Simulation summary

Au4 Zn1 (I4/m) | r2SCAN | wavelength (dip in reflectance): 460 nm | reflectance (dip in reflectance): 42 %
As1 La6 P2 Sb3 (C2/m) | r2SCAN+rVV10 | wavelength (dip in reflectance): 560 nm | reflectance (dip in reflectance): 30 %
Na15 Pb4 (I-43d) | r2SCAN | wavelength (dip in reflectance): 420 nm | reflectance (dip in reflectance): 47 %
Au1 Rh1 Sc1 Zn1 (F-43m) | r2SCAN | wavelength (dip in reflectance): 540 nm | reflectance (dip in reflectance): 39 %
Au1 Ca1 In4 (Pmma) | r2SCAN | wavelength (dip in reflectance): 620 nm | reflectance (dip in reflectance): 69 %
La4 O1 Pt2 (I4/mmm) | r2SCAN | wavelength (dip in reflectance): 440 nm | reflectance (dip in reflectance): 31 %
Al2 Ca6 N1 (I4/mmm) | r2SCAN | wavelength (dip in reflectance): 480 nm | reflectance (dip in reflectance): 40 %
Cu1 Ru6 Ta5 (Immm) | r2SCAN | wavelength (dip in reflectance): 660 nm | reflectance (dip in reflectance): 51 %
B2 FeCo (Pm-3m) | r2SCAN | wavelength (dip in reflectance): 440 nm | reflectance (dip in reflectance): 49 %
Sc8C3O3N (R-3m) | r2SCAN | wavelength (dip in reflectance): 670 nm | reflectance (dip in reflectance): 26 %
La1 Pd1 Pt4 (F-43m) | r2SCAN | wavelength (dip in reflectance): 660 nm | reflectance (dip in reflectance): 57 %
In7 Te1 (Fm-3m) | r2SCAN | wavelength (dip in reflectance): 660 nm | reflectance (dip in reflectance): 74 %